Ba8Bi5As (space group I-4)
functional: r2SCAN+rVV10
shear modulus: 13.3 GPa
modulus of elasticity in tension: 34.6 GPa
Poisson ratio (ν): 0.30
ρ: 6.40 g cm⁻³
incompressibility K: 28.6 GPa
universal anisotropy factor AU: 0.86